When NEt3 adsorbed on hydroxylated monoclinic HfO2(-111), with 2.3 terminal OH and 2.3 bridging OH per nm² (coverage 0.76 per nm², intact) is calculated with r2SCAN+rVV10 (remark: not checked against measurements), the adsorption energy, defined as E(adsorbate/surface) − E(surface) − E(free adsorbate) is -1.16 eV. We ran r²SCAN on an In atom (bonded to 5 O; 3.89 Å from the defect) at an O vacancy (charge 0; the missing O was bonded to 1 In, 1 Ga and 2 Zn; nearest metals Ga at 1.6 Å, In at 1.7 Å, Zn at 2.4 Å, Zn at 2.5 Å and Zn at 3.5 Å) in amorphous In-Ga-Zn-O (In:Ga:Zn = 4:1:1) (remark: such values missed their lab check, which had only other elements; a learned potential made the glass; the sign means little, as η is near 1) and found that its ¹¹⁵In NMR quadrupolar coupling parameter C_Q is -235 MHz and its electric field gradient asymmetry parameter is 0.97. We ran ωB97M-V//ωB97X-D3(BJ) on the gas-phase dissociation SnCl3(StBu) → SnCl2(StBu) + Cl (remark: not checked against measurements) and found that its dissociation energy at 0 K is 3.63 eV. When InP (F-43m) with Cd on 6.25% of the In sites (1.2×10²¹ cm⁻³) (periodic array of neutral dopants, at the undoped r2SCAN+rVV10 lattice, no spin-orbit coupling) is calculated with LAK on r2SCAN geometries (remark: the same calculation in HSE06 missed its lab check), the calculated Δ(E_C − E_V) on doping for the host-like band edges is -0.023 eV. When Hf0.5Zr0.5O2 + 6.25 at.% Y (cation basis), orthorhombic Pbca, antipolar, with 1.56% of O sites empty to balance the dopant charge (ε_xx = ε_yy = +2% referred to the polar phase's (111) plane, this phase's own lowest-energy orientation, one SQS realization, Hf15Zr15Y2O63) is calculated with HSE06 on r2SCAN+rVV10 geometries (remark: not checked against measurements), the offset of the highest occupied level from that of the polar Pca2_1 film, aligned at the anions is -0.07 eV and the conduction band minimum relative to that of the polar Pca21 film (aligned at the anions) is 0.15 eV. When N substituting for O in a stack of amorphous Al2O3 sandwiched between TaN(001) electrodes (2.1 Å from the terminating plane of the electrode at interface 1, local bonding 2 Al + 1 Ta, density per area 8.0×10¹³ cm⁻²) is calculated with GGA-PBEsol (remark: one site in one model), the number of electrons the electrode gains from the defect, from Bader analysis is -0.43 and the Bader charge of the N atom is -2.07 e. When Ge-H bond oxidation by H2O2 in water (SiGe cluster model Ge(SiH3)(OH)2-H) (one-step oxidation pathway at c_etchant = 1 M, model with 3 additional explicit H₂O) is calculated with ωB97M-V/SMD//B3LYP-D4 (remark: this method missed its lab check), the ΔG_RC relative to isolated reactants (T = 25 °C) is 19.7 kJ/mol and the ΔG of the product complex vs. separated reactants (25 °C) is -364.3 kJ/mol. When the reaction N-H* + ZrCl4 → N-ZrCl3* + HCl (first ligand exchange) on Si(100)-(2×1), with one NH2 and one H on each dimer, and every NH2 on the same side of the row (1.18 nm² cell) is calculated with HSE06-D3(BJ)//r2SCAN+rVV10 with a ωB97M-V cluster correction (remark: r2SCAN+rVV10 missed its lab check on barriers; a higher saddle may lie on the way), the activation energy from the adsorbed state is 1.34 eV, the relative energy of the TS (separated reactants = 0) is -0.74 eV, the reverse barrier (from an intermediate) is 0.60 eV and the overall activation energy (maximum energy increase from any state to any later state, including desorption) is 1.86 eV. We ran PBEsol (partly with r2SCAN force constants) + T-matrix and Boltzmann transport on As_i in cubic carbon (Fd-3m, no. 227) (charge state +2, 1 unpaired electron, free-carrier scattering neglected, defect concentration 1 × 10²⁰ cm⁻³, T = 300 K, RTA) (remark: the same calculation in r2SCAN missed its lab check on dopants that give free carriers; leaves out scattering by the defect's spin or reorientation; from a small supercell, whose images affect the defect strongly) and found that its upper cutoff frequency for 50% of the cumulative phonon thermal conductivity is 4.7 THz and its MFP below which phonons contribute 50% of the lattice thermal conductivity is 590 nm. When the reaction [Mn(H2O)6]²⁺ + C2H6O7P2²⁻ ⇌ [Mn(C2H6O7P2)(H2O)4] + 2 H2O in aqueous solution (ligand, in any protonation state: 1-hydroxyethane-1,1-diphosphonate) is calculated with r2SCAN-D4/SMD//B3LYP-D4 with 12 explicit outer waters (remark: the same calculation in ωB97M-V/SMD missed its lab check; the method's mean absolute error on like measurements is 1.9 log units), the log stability constant (log₁₀ K) at 25 °C is 6.3. When substitutional Cl at the O site in amorphous In2O3 (Fermi energy set to the CBM, with respect to ½Cl2 and ½O2) is calculated with HISS (remark: a learned potential made the glass; not checked against measurements; some sites trap no further electrons), the standard deviation of the defect formation energy across sites (q = +1) is 0.54 eV. When the Mg–Os pair (neutral atoms, isolated) (lowest state found, V(r)/(Z_1Z_2e²/4πε_0r)) is calculated with scalar-relativistic r2SCAN (remark: not checked against measurements; lacks spin-orbit coupling, which matters here), the φ(r = 1.5 Å) is 0.00142, the φ(r = 1.6 Å) is 0.000983, the φ(r = 1.8 Å) is 0.000427, the φ(r = 2 Å) is 5.6e-05, the φ(r = 2.2 Å) is -0.000148 and the φ(r = 2.4 Å) is -0.000241. We ran r2SCAN+rVV10 on the reaction O-H* + WF6 → O-WF5* + HF at a full inhibitor layer of bis(dimethylamino)dimethylsilane (bound by SiMe2(NMe2)2 + H* → SiC4H12N* + C2H7N; 1.8 per nm²) on amorphous Al2O3 film surface with an areal OH density of 7.2/nm² (1.11 nm² surface unit cell) (remark: one patch of a glass that a learned potential made; the slab has a lower form) and found that its length of the reacting H–F bond in the transition-state structure is 1.11 Å, its length of the reacting W–O bond in the transition-state structure is 1.89 Å, its length of the reacting O–H bond in the transition-state structure is 1.27 Å and its length of the reacting W–F bond in the transition-state structure is 2.18 Å. We ran r²SCAN on an O atom (bonded to 2 In and 1 Ga; 3.90 Å from the defect) at an O vacancy (charge +2; the missing O was bonded to 3 In; nearest metals In at 2.4 Å, In at 2.6 Å, In at 2.9 Å, Zn at 3.1 Å and In at 4.0 Å) in amorphous InGaZnO4 of low density (4.75 g/cm³) (remark: not checked against measurements; a learned potential made the glass; without the cell's charged background, about 0.2 eV higher per unit of positive charge; with the core hole its sign may differ) and found that its initial-state O 1s core-level shift (CLS) from the mean O binding energy in the defect-free film is -0.07 eV and its defect-induced initial-state shift in the O 1s binding energy of the same atom is 0.03 eV. When HfCl4 adsorbed on a full inhibitor layer of 1-hexene (bound by BuCHCH2 → C6H11* + ½ H2; 3.4 per nm²), less one molecule per cell, on bare W(110) surface (1.48 nm² surface unit cell) is calculated with r2SCAN+rVV10 (remark: it binds more strongly between the inhibitors), the d_min(Hf_molecule–C_inhibitor) is 3.52 Å, the height of the precursor Hf atom above the topmost heavy atom of the undisturbed layer is 0.0 Å and the net QTAIM (Bader) charge of the adsorbed species is -0.05 e. We ran B2GP-PLYP-D3(BJ)//ωB97X-D3(BJ) on gaseous WMe5⁺ (singlet, cation of: pentamethyltungsten) and found that its ΔE_elec(triplet − singlet) is 0.72 eV.